DFT results

Crystal  Case  Theory  Remark  Energy relative to the wurtzite phase [meV per formula unit]
Ga-doped rocksalt Al$_{0.67}$Sc$_{0.33}$N with 8.33% of the cation sites substituted  fully relaxed Al$_{28}$Sc$_{16}$Ga$_4$N$_{48}$ supercell, one special quasi-random structure  DFT (PBEsol)  the same calculation in r2SCAN+rVV10 missed its lab check  70.3
zinc blende AlN with Mg on 12.5% of the cation sites and Zr on 12.5% of the cation sites  stress-free, one quasi-random Al36Mg6Zr6N48 cell  DFT-LDA  not checked against measurements  53.9
La-doped layered hexagonal Al$_{0.67}$Sc$_{0.33}$N (12.5% of cation sites, layers held flat)  fully relaxed Al$_{26}$Sc$_{16}$La$_6$N$_{48}$ supercell, one special quasi-random structure  HSE06 on r²SCAN+rVV10 geometries  not checked against measurements  132.2
layered hexagonal (held flat) AlN with Zn on 8.33% of the cation sites and Hf on 8.33% of the cation sites  stress-free, one quasi-random Al40Zn4Hf4N48 cell  r2SCAN meta-GGA  not checked against measurements  195.8
sphalerite-structure Al$_{0.75}$Sc$_{0.25}$N:Y (2.08 at.% of cations)  fully relaxed Al$_{35}$Sc$_{12}$YN$_{48}$ supercell, one special quasi-random structure  HSE06 on r²SCAN+rVV10 geometries  not checked against measurements  111.7
sphalerite-structure GaN:Sc (50 at.% of cations)  fully relaxed Ga$_{24}$Sc$_{24}$N$_{48}$ supercell, one special quasi-random structure  HSE06 on r²SCAN+rVV10 geometries  not checked against measurements  37.9
Cd-doped rocksalt ZnO with 50% of the cation sites substituted  fully relaxed Zn$_{24}$Cd$_{24}$O$_{48}$ supercell, one special quasi-random structure  DFT-LDA  the same calculation in r2SCAN+rVV10 missed its lab check; an electronic state is unsure  91.4